Calculated properties

compound	symmetry	system	theory	remark	result
Al3Ni2	P-3m1	vacancy-assisted Sc migration, at an Al lattice site with a paired Al vacancy, rich limits bounded by the pure elements or by spontaneously forming vacancies, no competing compounds included	RPBE on r²SCAN geometries	the same calculation in r2SCAN missed its lab check; an upper bound; diffusion in real samples may be far faster	Q with thermal equilibrium vacancies (Ni-rich limit) 2.35 eV; Q with thermal equilibrium vacancies (Al-rich limit) 3.34 eV
Al3Ru2	I4/mmm	vacancy-assisted Si migration, at an Al lattice site with a paired Al vacancy, rich limits bounded by the pure elements or by spontaneously forming vacancies, no competing compounds included	optB86b-vdW on r²SCAN geometries	the same calculation in r2SCAN missed its lab check; diffusion in real samples may be far faster	Q with thermal equilibrium vacancies (Ru-rich limit) 2.92 eV; Q with thermal equilibrium vacancies (Al-rich limit) 4.04 eV
Si2Zr	Cmcm	vacancy-assisted Co migration, on Si's site, paired with a Si vacancy, axes c < a < b, rich limits from the pure elements or spontaneous vacancy formation, competing phases ignored	PBEsol on r²SCAN geometries	the same calculation in r2SCAN missed its lab check; diffusion in real samples may be far faster	Q with thermal equilibrium vacancies (Zr-rich limit) 1.32 eV; Q with thermal equilibrium vacancies (Si-rich limit) 2.46 eV
IrSi	Pnma	vacancy-assisted Ru migration, Ir-substitutional, in a pair with V_Ir, axes chosen so that c > a > b, rich limits at Δμi = 0 or zero vacancy formation energy, whichever is reached first, without other compounds	r2SCAN meta-GGA	this method missed its lab check; an upper bound; diffusion in real samples may be far faster	Q with thermal equilibrium vacancies (Ir-rich limit) 4.71 eV; Q with thermal equilibrium vacancies (Si-rich limit) 3.24 eV
CHf	Fm-3m	vacancy-assisted Nb migration, at a Hf lattice site with a paired Hf vacancy, rich limits bounded by the pure elements or by spontaneously forming vacancies, no competing compounds included	optB86b-vdW on r²SCAN geometries	the same calculation in r2SCAN missed its lab check; diffusion in real samples may be far faster	Q with thermal equilibrium vacancies (Hf-rich limit) 14.28 eV; Q with thermal equilibrium vacancies (C-rich limit) 12.86 eV
RhSi	Pnma	Pt migration by the vacancy mechanism, on Rh's site, paired with a vacancy of Rh, axes b < a < c, rich limits set by the pure elements or spontaneous vacancies, ignoring other compounds	optB86b-vdW on r²SCAN geometries	the same calculation in r2SCAN missed its lab check; diffusion in real samples may be far faster	Q with thermal equilibrium vacancies (Rh-rich limit) 5.41 eV; Q with thermal equilibrium vacancies (Si-rich limit) 3.84 eV
Ti3SiC2	P63/mmc	Nb migration by the vacancy mechanism, on Si's site, paired with a vacancy of Si	PBEsol on r²SCAN geometries	the same calculation in r2SCAN missed its lab check; diffusion in real samples may be far faster	activation energy of diffusion with equilibrium vacancies, referenced to bulk Si 3.50 eV
NTi	Fm-3m	vacancy-assisted Bi migration, at a N lattice site with a paired N vacancy, rich limits bounded by the pure elements or by spontaneously forming vacancies, no competing compounds included	optB86b-vdW on r²SCAN geometries	the same calculation in r2SCAN missed its lab check; diffusion in real samples may be far faster	Q with thermal equilibrium vacancies (Ti-rich limit) 2.66 eV; Q with thermal equilibrium vacancies (N-rich limit) 5.18 eV
Al3Nb	I4/mmm	vacancy-assisted Ir migration, at an Al lattice site with a paired Al vacancy, rich limits bounded by the pure elements or by spontaneously forming vacancies, no competing compounds included	PBEsol on r²SCAN geometries	the same calculation in r2SCAN missed its lab check; diffusion in real samples may be far faster	Q with thermal equilibrium vacancies (Nb-rich limit) 3.71 eV; Q with thermal equilibrium vacancies (Al-rich limit) 4.28 eV
Nb	Im-3m	vacancy-assisted Cd migration, occupying the Nb lattice site, associated with a missing Nb atom	PBEsol on r²SCAN geometries	the same calculation in r2SCAN missed its lab check on differences between solutes	activation energy for diffusion including vacancy formation, thermal equilibrium vacancies 3.32 eV; activation energy of diffusion at a fixed vacancy concentration 0.46 eV
CTa	Fm-3m	vacancy-assisted Ga migration, at a C lattice site with a paired C vacancy, rich limits bounded by the pure elements or by spontaneously forming vacancies, no competing compounds included	optB86b-vdW on r²SCAN geometries	the same calculation in r2SCAN missed its lab check; diffusion in real samples may be far faster	Q with thermal equilibrium vacancies (Ta-rich limit) 3.30 eV; Q with thermal equilibrium vacancies (C-rich limit) 3.89 eV
CTa2	P-3m1	vacancy-assisted Pd migration, at a Ta lattice site with a paired Ta vacancy, rich limits bounded by the pure elements or by spontaneously forming vacancies, no competing compounds included	r2SCAN meta-GGA	this method missed its lab check; diffusion in real samples may be far faster	Q with thermal equilibrium vacancies (Ta-rich limit) 8.03 eV; Q with thermal equilibrium vacancies (C-rich limit) 6.93 eV